DFT results

* wurtzite silicon carbide(101̄0) slab, 13.4 Å film, hydrogen-capped: HSEsol computed bandgap 3.5 eV [lab value: bulk SiC (2H, P63mc): band gap 3.35 eV (indirect)]
* KSb₂ (space group No. 227), neutral point defect Oᵢ, 24-atom cell: PBEsol (remark: doubtful: the cell's symmetry or starting geometry may have kept it from a lower structure) maximum host-atom displacement 0.253 Å
* ordered Ru₂Ge₀.₅Si₀.₅ (space group No. 31): r2SCAN D(E) averaged from about 0.4 eV below to about 0.4 eV above EF 0.772 states/eV per atom
* Au₂CuSn₃ (space group No. 164): PET-OMAD-S (machine-learned potential) (remark: without LO-TO splitting) ω_max(Γ) 211 cm^-1
* SrCu₂Sb₂ (space group No. 129): PBEsol D(E) averaged from about 0.4 eV below to about 0.4 eV above EF 0.281 states/eV per atom
* V2MoRu (space group Fm-3m), neutral Ru vacancy, 32-atom cell: LDA D(E) averaged from about 0.4 eV below to about 0.4 eV above EF 0.694 states/eV per atom
* ordered Ge₀.₇₅Si₀.₂₅(100) slab (space group No. 115), 5.9 Å film, hydrogen-capped: HSE03 ionization energy 5.0 eV
* HfNb₂ (space group No. 164): PBEsol cell volume per atom 19 Å^3/atom
* AgCuF₄ (space group No. 14), freestanding sheet, 1 layer: PET-MAD-S 1.6+D3(BJ) (machine-learned potential) energy of cleavage 0.7 J/m2
* V12CdHgGe2 (space group Fm-3): PBEsol cell volume per atom 14 Å^3/atom
* ordered Hf₀.₅Ti₀.₂₅Zr₀.₂₅O₂ (space group No. 38): PBEsol computed bandgap 2.7 eV
* CaAl₂C₂ (space group No. 10): RPBE D(E) averaged from about 0.2 eV below to about 0.2 eV above EF 0.274 states/eV per atom